DFT-HSE06 predicts that interstitial H near the interface of amorphous HfO2 on amorphous In3GaZn2O8 (6.2 Å into the amorphous HfO2 from interface 2, bonded to 1 O at charge +1, bonded to 3 Hf at charge -1) (remark: one site in one model; one charge is only metastable; the H stays a proton, with its electrons on the stack's own atoms; a charge may be bound only by the small cell; this method missed its lab check) has a trap energy E_T − E_V for the +1/0 transition, with respect to the a-In3GaZn2O8 valence band of 5.89 eV, an energy from the +1/0 transition level up to the amorphous In3GaZn2O8 CBM of -3.63 eV, a trap energy E_T − E_V for the +1/0 transition, with respect to the a-HfO2 valence band of 5.80 eV and an energy from the +1/0 transition level up to the amorphous HfO2 CBM of -0.24 eV.

DFT-HSE06 predicts that interstitial H near the interface of amorphous Al2O3 on amorphous In3GaZn2O8 (0.2 Å into the amorphous Al2O3 from interface 2, bonded to 1 O at charge +1, bonded to 1 Ga at charge -1) (remark: one site in one model; one charge is only metastable; this method missed its lab check) has a trap energy E_T − E_V for the +1/-1 transition, with respect to the a-In3GaZn2O8 valence band of 3.54 eV, an energy from the +1/-1 transition level up to the amorphous In3GaZn2O8 CBM of -1.28 eV, a trap energy E_T − E_V for the +1/-1 transition, with respect to the a-Al2O3 valence band of 4.04 eV and an energy from the +1/-1 transition level up to the amorphous Al2O3 CBM of 1.40 eV.